Task: estimate the r2SCAN+rVV10 result for the reaction C3H9Si* + H2 → C3H10Si + H* at a full inhibitor layer of (dimethylamino)trimethylsilane (bound by SiMe3(NMe2) + H* → SiC3H9* + C2H7N; 3.9 per nm²) on OH-terminated amorphous Ta2O5 (4.7 OH nm⁻²) (surface cell area 1.27 nm²) (remark: one patch of a glass that a learned potential made; the slab has a lower form).
Answer: Si-H distance at the transition state (a bond that the reaction forms) 1.82 Å, H-O distance at the transition state (a bond that the reaction forms) 1.12 Å, H-H distance at the transition state (a bond that the reaction breaks) 1.15 Å, Si-O distance at the transition state (a bond that the reaction breaks) 1.82 Å and lower bound on the transition state's imaginary frequency 1004 cm-1

Q: What does r2SCAN+rVV10//rev-vdW-DF2 give for MoO2Cl2* → MoO2Cl* + Cl* on Mo(321) (remark: the same calculation in rev-vdW-DF2 missed its lab check; it probably has a faster way to split; no saddle, as the path falls straight to the products)?
A: The energy of the proposed path's top above the adsorbed reactant is 0.18 eV and the energy of the proposed path's top relative to the gas-phase reactant is -6.64 eV.

Q: What does ωB97M-V//ωB97X-D3(BJ) give for Cl-atom loss on electron ionization of gaseous InHCl (products: InH⁺ + Cl + 2 e⁻) (remark: not checked against measurements)?
A: The thermochemical threshold energy at 0 K is 10.74 eV.

Q: What does scalar-relativistic r2SCAN give for the Be–Se pair (neutral atoms, isolated) (state: lowest found, energy reference: free atoms) (remark: not checked against measurements)?
A: The interaction energy (0.1 Å apart) is 9496.6 eV, the interaction energy (0.125 Å apart) is 6585.7 eV, the interaction energy (0.15 Å apart) is 4762.5 eV, the interaction energy (0.2 Å apart) is 2711.7 eV, the interaction energy (0.25 Å apart) is 1693.6 eV and the interaction energy (0.3 Å apart) is 1141.4 eV.

Task: estimate the ωB97X-D3(BJ) result for gaseous RhH(CO)4⁺ (doublet, cation of: tetracarbonylhydridorhodium).
Answer: highest Hirshfeld spin population on one carbonyl ligand 0.10

Task: estimate the RPBE ΔSCF on r2SCAN+rVV10 geometries result for a Br atom (bonded to H, and to Ti of the surface) of intact adsorbed HBr on clean C54-TiSi2(001) (θ = 0.64 nm⁻²) (remark: not checked against measurements; the thin slab distorts; the surface is metastable, as it has a lower form; at best metastable, as a reacted form is lower).
Answer: core-level Br 3d5/2 binding-energy shift (relative to Br bonded to H in gaseous HBr, after adding the adsorbate-free surface's work function) -2.65 eV

Task: estimate the dielectric-dependent range-separated hybrid r2SCAN result for substitutional Y on the W site next to S vacancy in freestanding 2H-WS2 monolayer (remark: a further charge may be stable).
Answer: most stable charge with Fermi level in mid gap -1 e, highest stable charge 1 e and lowest stable charge -2 e

Task: estimate the DFT (r2SCAN) result for a nitrogen–copper defect pair (N(O)–Cu(i)) in quartz (SiO2) (P3221, #154) (most favourable atomic arrangement for each defect charge) (remark: not checked against measurements).
Answer: relaxation volume (charge +1, Fermi level at the valence band top) 13.6 Å³ and relaxation volume (charge +1, Fermi level at the conduction band bottom) 28.5 Å³

Task: estimate the r2SCAN+rVV10 result for HfO2 in the polar orthorhombic Pca2_1 structure doped with Si at 3.12% of cation sites and containing uncompensated O vacancies at 1.56% of O sites (relaxed lattice parameters and positions (zero stress), one Hf31SiO63 SQS, no configurational averaging) (remark: not checked against measurements).
Answer: Hill bulk modulus 220 GPa and Hill shear modulus 113 GPa

Task: estimate the harmonic transition-state theory on optB88-vdW//rev-vdW-DF2 result for the reaction Ru(EtCp)2* + H* → Ru(EtCp)* + EtCpH* on Ru/Si-terminated CsCl-type RuSi(110) (EtCpH: 1-ethylcyclopentadiene) (remark: the same calculation in rev-vdW-DF2 missed its lab check on barriers; the path may rise further; only an estimate, as no saddle converged).
Answer: log10 of the forward rate constant in s⁻¹ (200 °C, per site at unit coverages) 7.9, log10 of the forward rate constant in s⁻¹ (300 °C, per site at unit coverages) 8.6, log10 of the forward rate constant in s⁻¹ (400 °C, per site at unit coverages) 9.2 and log10 of the backward rate constant in s⁻¹ (300 °C, per site at unit coverages) 2.1

Task: estimate the LAK on r2SCAN geometries result for a Zn atom (bonded to 4 O; 3.47 Å from the defect) at interstitial H (charge +1; as a hydroxyl; nearest metals Zn at 2.4 Å, Zn at 2.4 Å, In at 2.6 Å, Zn at 2.7 Å and In at 2.9 Å) in amorphous InGaZnO4 (cooled at 3 K/ps) (remark: such values missed their lab check; a learned potential made the glass).
Answer: quadrupole coupling C_Q of ⁶⁷Zn -17.1 MHz

Task: estimate the r2SCAN+rVV10 result for a free-standing (001) film of 6 cation layers cut from polar orthorhombic (Pca21) ZrO2 (polar axis c, with 1 HF taken up on each face per 27 Å² cell, faces named by its polarization as cut) (remark: not checked against measurements; the film left that phase as it relaxed, and what it became depends on the search).
Answer: mean bond length of F bound to 2 cations (at the polarization's negative face) 2.14 Å, mean Bader charge of F bound to 2 cations (at the polarization's negative face) -0.76 e, mean bond length of O bound to 2 cations (at the polarization's negative face) 1.98 Å, mean Bader charge of O bound to 2 cations (at the polarization's negative face) -1.22 e, mean bond length of O bound to 3 cations (at the polarization's negative face) 2.11 Å and mean Bader charge of O bound to 3 cations (at the polarization's negative face) -1.32 e

Task: estimate the DFT (PBEsol) result for a perovskite cell of 8 BaTiO3 units with 7 of its titanium atoms replaced by hafnium (one stress-free SQS supercell, P4/m symmetry, a_pc ≤ b_pc ≤ c_pc) (remark: the same calculation in PBEsol on the r2SCAN+rVV10 structure missed its lab check; its symmetry isn't settled).
Answer: optical permittivity along a 4.92, optical permittivity along b 4.92 and optical permittivity along c 4.93

Task: estimate the r2SCAN+rVV10 result for the reaction O-[C4H12NSi]* + HfCl4 → O-HfCl3* + [C4H12NSi]Cl* at a full inhibitor layer of bis(dimethylamino)dimethylsilane (bound by SiMe2(NMe2)2 + H* → SiC4H12N* + C2H7N; 2.0 per nm²), less one molecule per cell, on OH-terminated amorphous TiO2 (4.1 OH nm⁻²) (surface cell area 1.46 nm²) (remark: one patch of a glass that a learned potential made).
Answer: Bader charge of the reacting O atom at the transition state -1.32 e, Bader charge of the reacting Si atom at the transition state 2.96 e, Bader charge of the reacting Hf atom at the transition state 2.54 e and Bader charge of the reacting Cl atom at the transition state -0.71 e

Q: What does rev-vdW-DF2 give for the reaction hfac* + O* → CF3C(O)CC(CF3)O* + OH* on Rh(111) (hfac: hexafluoroacetylacetonate) (remark: not checked against measurements)?
A: The reaction energy (each species adsorbed separately) is 0.48 eV.

Task: estimate the r2SCAN ΔSCF on r2SCAN+rVV10 geometries result for a surface O atom (bonded to Al, and to Si of the adsorbate; 0.1 Å below the adsorbate-free surface's top heavy atom) beside the adsorbed product of the step O-H* + SiMe3(NMe2) → O-SiMe3* + HNMe2 on amorphous Al2O3 with a surface OH density of 7.2 nm⁻² (θ = 0.90 nm⁻²) (remark: its lab check passed, but had no case like this; one small patch, and a learned potential made the glass; the surface is metastable, as it has a lower form; the product may have lower forms).
Answer: core-level O 1s binding energy (from the vacuum level of the adsorbate-free surface, calibrated to one measured line) 535.42 eV, core-level O 1s binding-energy shift (relative to the substrate's own line) -0.61 eV, initial-state part of the O 1s shift (relative to the substrate's own line) -0.98 eV and final-state (screening) part of the O 1s shift (relative to the substrate's own line) 0.37 eV